crystal; space group; system; functional; remark; result; lab value
HfSe; I4_1md; Bi atom occupying a Hf lattice site, 1/18 substitution; mBEEF; doubtful: the moment doesn't fit the electron count, so bands are partly filled on this k-mesh; "net spin moment of the cell 0.630 μB; largest spin moment on one atom 0.086 μB"; -
KCdSbCl6; P312; neutral H in an interstitial position, periodic cell with 27 atoms; N12-SX; -; "calculated widest gap near the Fermi level 2.030 eV; calculated gap between filled and empty levels 2.030 eV; net spin moment of the cell 1 μB; largest spin moment on one atom 0.623 μB"; -
Sc2Ge2O7; Fd-3m; -; HSE06; -; "onset of strong absorption (10 per μm) 6.332 eV; reflectance at 589 nm 11.10 %; refractive index at 589 nm 1.999; extinction coefficient at 589 nm 0.000; refractive index at 193 nm 2.672; extinction coefficient at 193 nm 0.175"; Sc2Ge2O7 (C2/m): refractive index = 1.847
Sr4Ag; I4/m; -; PBEsol+D3; -; density of states within about 0.2 eV of the Fermi level 1.260 states/eV per atom; -
Ta3WSe8; Cm; two-dimensional (2D) nanosheet, 2 ML; WC; -; work function 5.4 eV; -
HfZr2S4Se2; P3m1; Lu atom occupying a Hf lattice site, 1/4 substitution; PET-OMat-S+D3(BJ) (machine-learned potential); -; substitution energy 0.1 eV; -
FrSnBr3; Pm-3m; -; PET-MAD-S 1.6+D3(BJ) (machine-learned potential); -; formation energy -1.5 eV/atom; -
MnFe2Ni; I4/mmm; -; MEAM (force field); -; lowest optical phonon at the zone centre (negative if imaginary) 169.8 cm⁻¹; -
Y4Pd3Cu; Pmm2; neutral Cu antisite on the Y site (next to 2 Cu and 5 Pd), periodic cell with 32 atoms; r²SCAN; -; density of states within about 0.4 eV of the Fermi level 0.653 states/eV per atom; -
VMoRu(110) slab; P4/nmm; 8.5 Å thin film; GGA-PBEsol; -; surface energy 2.8 J/m2; -
YbPb(110) slab; P4/mmm; 7.5 Å thin film; HSE06; -; work function 3.6 eV; -
antiperovskite Sr3SnO; Pm-3m; -; HSE06; -; "calculated gap between filled and empty levels 0.196 eV; calculated widest gap near the Fermi level 0.259 eV"; -
cubic copper nitride; -; Cl atom occupying a N lattice site, 1/8 substitution; r2SCAN+rVV10; -; substitution energy 0.1 eV; -
La3Pt3Ge; P-1; Sb atom occupying a Ge lattice site, 1/4 substitution; GGA-PBEsol; -; "lattice constant a 4.254 Å; lattice constant b 5.922 Å; lattice constant c 14.11 Å; mean distance from the doped site to its 4 nearest neighbours 2.775 Å; change in volume per atom 1.380 %"; -
SiSn; P63mc; -; LDA; -; calculated band gap 0.2 eV; -
La4Cu8Ge2Sb5P; I-42m; -; HSE06; -; "density of states within about 0.4 eV of the Fermi level 0.140 states/eV per atom; energy of mixing from La2Cu4GeSb3 and La2Cu4GeP3 in the P-4m2 structure 0.849 meV/atom"; -
ZrAgAl(001) slab; Cmcm; 10.8 Å thin film; HISS; -; work function 3.9 eV; -
Pt2Te(10-11) slab; P6_3/mmc; 12.6 Å thin film; SCAN+rVV10; -; density of states within about 0.2 eV of the Fermi level 0.484 states/eV per atom; -
Ti6CoSe2; P-62m; -; PBEsol+DMFT; -; "largest lasting moment of a d shell in the paramagnet 0.177 μB; largest instantaneous moment of a d shell 1.649 μB; mass enhancement of the quasiparticles 1.238"; -
BaPbHgO2Br2; Cm; -; HISS+SOC; doubtful; hole mass (harmonic mean over directions) 4.181 m_e; -
K2NaCdF6; I4/m; neutral H in an interstitial position, periodic cell with 30 atoms; OFR2; doubtful: the average over energy may be far from the value at the Fermi level itself, and can even change the other way; density of states within about 0.4 eV of the Fermi level 0.435 states/eV per atom; -
TiV2NiSi2; R-3m; -; r²SCAN; -; formation energy -0.1 eV/atom; -
Hf3Zr5N8; P3m1; -; r²SCAN; -; density of states within about 0.4 eV of the Fermi level 0.252 states/eV per atom; -
In4N3As(11-20) slab; P3m1; 7.3 Å thin film; r2SCAN+D3(BJ)-ATM; -; electron affinity 4.6 eV; -
Al3B2N4P; Imm2; -; r²SCAN; -; "density of states within about 0.4 eV of the Fermi level 0.084 states/eV per atom; energy of mixing from B5N4P and Al5N4P in the Imm2 structure 158.4 meV/atom"; -
Cu4Ag4Al; Cm; -; r²SCAN; -; volume 14 Å³/atom; -
Ta11Ru; Immm; -; GGA-PBEsol; -; calculated band gap 0.0 eV; -
VRuGa; I4mm; -; TM; -; "density of states within about 0.2 eV of the Fermi level 0.497 states/eV per atom; mean Fermi velocity 3.259 10⁵ m/s"; -
Ti8Co5Ir3; I4/mmm; -; HSE12; -; calculated band gap 0.0 eV; -
TaW2MoN4(11-20) slab; P-6m2; 4.3 Å thin film; HSE06; -; density of states within about 0.2 eV of the Fermi level 0.292 states/eV per atom; -
KAgReBr3Cl3; P1; -; GGA-PBEsol; doubtful; calculated band gap 0.6 eV; -
Mo2CoNi2Si4; P-3m1; (11-20) surface, 5.6 Å film; r²SCAN; -; work function 4.3 eV; -